DFT results

Calculations on rock-salt rubidium chloride (#225) with PET-OMat-S (machine-learned potential) yield a longitudinal speed of sound in a polycrystal of 3.034 km/s, a transverse speed of sound in a polycrystal of 1.696 km/s and an elastic Debye temperature of 167.7 K. In experiments on RbCl (Fm-3m), the longitudinal speed of sound is 3.056 km/s (rock salt, 295 K, Hill average from single-crystal stiffnesses, ultrasonic pulse), the transverse speed of sound is 1.62 km/s (B1, polycrystal) and the Debye temperature is 165 K (calorimetric, limit T to 0 K).